{"compound": "bare (111) surface of cubic bixbyite In2O3", "system": "Mo atom (in F5Mo; bonded to 5 F, and to O of the surface) of reacted MoF6 (split into F5MoO (with O from the slab, on In) and F (on In)), coverage 0.56 × 10¹⁴ cm⁻²", "method": "PBEsol ΔSCF on r²SCAN+rVV10 geometries", "remark": "its lab check passed, but had no case like this; its calibration, in a metal, may not carry over; other products may be lower; less sure, as electrons probably drifted into a level that the hole pulls down; functionals disagree widely; less sure for a transition metal in a compound", "core-level Mo 3d5/2 binding energy (from the vacuum level of the adsorbate-free surface, calibrated to one measured line) [eV]": 238.45}
{"compound": "bare monoclinic HfO2(-111)", "system": "C atom (in C11H10Co2O5; bonded to O and Co, and to Hf of the surface) of the adsorbed product of the step CCTBA → CO* + C11H10Co2O5* (CCTBA dissociates at its Co-C bond), coverage 0.76 per nm²", "method": "PBEsol ΔSCF on r²SCAN+rVV10 geometries", "remark": "its lab check passed, but had no case like this; the product may have lower forms; less sure, as electrons probably drifted into a level that the hole pulls down", "core-level C 1s binding energy (from the vacuum level of the adsorbate-free surface, calibrated to one measured line) [eV]": 292.33}
{"compound": "amorphous gallium zinc oxide with an atomic Ga:Zn ratio of 1:2", "system": "O atom (neighbours Zn at 1.88 Å (which has 2 O), Zn at 1.89 Å (4 O), Zn at 1.93 Å (4 O); 3.45 Å from the defect) at an O vacancy holding one H (charge 0; as H on metal; the missing O was bonded to 1 Ga and 3 Zn; nearest metals Ga at 2.0 Å, Zn at 2.0 Å, Zn at 2.5 Å, Zn at 2.5 Å and Zn at 2.8 Å)", "method": "r²SCAN", "remark": "not checked against measurements; a learned potential made the glass; this form is never the stable one in HSE06", "isotropic ¹⁷O hyperfine coupling [MHz]": -108, "principal ¹⁷O hyperfine value (smallest in size) [MHz]": -87.0, "principal ¹⁷O hyperfine value (middle in size) [MHz]": -87.0, "principal ¹⁷O hyperfine value (largest in size) [MHz]": -151}
{"compound": "bare Al(111)", "system": "ordered monolayer of the thiol C12H10S (R-SH → RS* + ½ H2, R = biphenyl-4-yl), 4.15 molecules per nm², 2 per cell", "method": "rev-vdW-DF2", "remark": "this kind of calculation missed its lab check", "monolayer thickness (from the uncoated surface's top atom to the molecules', not counting H) [Å]": 9.4}
{"compound": "HfSiO4", "space_group": "I41/amd", "system": "Y–Y defect pair (Y_Hf–Y_Hf), lowest-energy configuration for each charge state", "method": "HSEsol", "remark": "the supercell may bias an open shell's anisotropy; not checked against measurements", "lowest principal value of the elastic dipole (positive if it expands the crystal) (charge -1, Fermi level at the valence band top) [eV]": 24.7, "middle principal value of the elastic dipole (positive if it expands the crystal) (charge -1, Fermi level at the valence band top) [eV]": 27.1, "highest principal value of the elastic dipole (positive if it expands the crystal) (charge -1, Fermi level at the valence band top) [eV]": 28.2}
{"compound": "CuAu-I GaAlAs2", "system": "Re-on-Ga substitution, ordered alloy", "method": "G0W0 from r²SCAN + r²SCAN relaxation energies", "remark": "spin-orbit coupling matters here, and is left out; less sure for a partly filled d or f shell; not converged with the cell's size; not checked against measurements", "transition level above valence band (+1/0) [eV]": 0.71}
{"compound": "bare W(110)", "system": "C atom (in C2H4; bonded to 2 H and C, and to 2 W of the surface) of the adsorbed product of the step Et* → CH2=CH2* + H* (earlier: Et is adsorbed alone), coverage 0.88 per nm²", "method": "r²SCAN+rVV10", "remark": "the product may have lower forms", "shortest bond length C-H [Å]": 1.09, "longest bond length C-H [Å]": 1.13, "bond length C-C [Å]": 1.51, "shortest bond length C-W (to the surface) [Å]": 2.17, "longest bond length C-W (to the surface) [Å]": 2.48, "height above the adsorbate-free surface's top heavy atom [Å]": 1.9}
{"compound": "reaction Al(N(CH3)2)3* → Al(N(CH3)2)2* + N(CH3)2* on Al-terminated RuAl(100) precovered with 2.5 (Cp) per nm²", "system": "slab area 1.61 × 10⁻¹⁴ cm² per cell", "method": "harmonic transition-state theory on optB88-vdW//rev-vdW-DF2", "remark": "the same calculation in rev-vdW-DF2 missed its lab check on clean surfaces' barriers; may be too fast, as any rise to the separated fragments isn't counted", "log10 of the forward rate constant in s⁻¹ (200 °C)": 6.3, "log10 of the forward rate constant in s⁻¹ (300 °C)": 7.8, "log10 of the forward rate constant in s⁻¹ (400 °C)": 8.8}
{"compound": "Sc in place of one Mo atom 1.7 Å below the Si-terminated hexagonal MoSi2(10-11) surface", "method": "r²SCAN+rVV10 on rescaled rev-vdW-DF2 geometries", "remark": "the same calculation in rev-vdW-DF2 missed its lab check on pure metals", "substitution energy (Sc taken from solid Sc, Mo returned to solid Mo) [eV]": -0.33, "segregation energy (from the like site 4.6 Å deep, negative if this site is favored) [eV]": -1.00}
{"compound": "Mn at the Mo/β-Si3N4 coincidence phase boundary, (110) plane of Mo against (0001) plane of β-Si3N4", "system": "areal solute density 1/1.05 nm⁻², commensurate 15:2 surface cells, θ = 19.5°, ε(Si3N4) = 3.6%, 1.5%", "method": "r²SCAN", "remark": "this method missed its lab check; an idealized interface, with no sites tried inside the Si3N4; the fracture surfaces are metastable; the parted face has a broken bond, near which the guest sits; includes a transfer of charge that parted faces wouldn't have", "Rice-Wang change in the work of separation per solute atom (negative if embrittling) (solute on the Si3N4 fracture surface) [eV]": -2.00, "change in the work of separation per area (solute on the Si3N4 fracture surface) [J/m²]": -0.30}
{"compound": "Ru", "space_group": "P63/mmc", "system": "N-S pair (interstitial N and S on Ru's site), 96-site supercell, 3.66 Å apart, sharing no host neighbours, N beside 6 Ru", "method": "PBEsol on rescaled r²SCAN geometries", "remark": "not checked against measurements; the interaction reaches far, so further shells and periodic images may matter", "binding energy (positive if they attract) [eV]": 0.245}
{"compound": "amorphous multicomponent oxide with In, Ga and Zn cations in a mole ratio of 1:2:1", "system": "Ga atom (neighbours O at 1.82, 1.82, 1.85 and 1.86 Å; nearest metal Zn at 2.89 Å), melt-quench model no. 8, without defects", "method": "HSE06 ΔSCF on r²SCAN geometries", "remark": "not checked against measurements; a learned potential made the glass", "core-level Ga 2p binding-energy shift (relative to its element's mean in the defect-free film) [eV]": -0.23}
{"compound": "reaction Hf(N(CH3)2)4(NH3)* → Hf(N(CH3)2)4(NH2)* + H* on Hf/N-terminated HfN(100)", "method": "rev-vdW-DF2", "remark": "this method missed its lab check; further bonds break past the saddle", "activation barrier from the adsorbed reactant [eV]": 1.54}
{"compound": "rutile SnO2", "system": "Sb–N defect pair (Sb_Sn–N_O), charge +1, spin 1/2, about Cs symmetry, nucleus: O with 1 Sb at 2.01 Å and 2 Sn at 2.09 to 2.13 Å, 2.62 Å from the atom with the most spin", "method": "r²SCAN on HSE06 geometries", "remark": "in a test radical the isotropic part was over 25% off the all-electron value", "isotropic ¹⁷O hyperfine coupling a [MHz]": 5.35, "axial ¹⁷O hyperfine coupling b (A∥ = a + 2b) [MHz]": -1.73}
{"compound": "HfZrO4", "space_group": "Pc", "system": "Sc on Hf's site next to W on Hf's site, polar orthorhombic phase, Hf and Zr in alternate (001) planes, charge 0, spin 1/2, about C1 symmetry, nucleus: Zr with 7 O at 2.03 to 2.25 Å, 3.47 Å from the atom with the most spin", "method": "r²SCAN on HSE06 geometries", "remark": "not checked against measurements", "quadrupole coupling eQVzz/h of ⁹¹Zr [MHz]": 21.6}
{"compound": "amorphous indium gallium oxide with an atomic In:Ga ratio of 1:2", "system": "O atom (bonded to 2 In and 1 Ga; 3.42 Å from the defect) at interstitial H (charge +1; as a hydroxyl; nearest metals Ga at 2.3 Å, In at 2.4 Å, In at 2.6 Å, Ga at 2.7 Å and In at 2.9 Å)", "method": "r²SCAN", "remark": "not checked against measurements; a learned potential made the glass; without the cell's charged background, about 0.2 eV higher per unit of positive charge; with the core hole its sign may differ", "initial-state O 1s binding-energy shift (relative to its element's mean in the defect-free film) [eV]": -0.75, "initial-state O 1s binding-energy shift (relative to the same atom without the defect) [eV]": 0.14}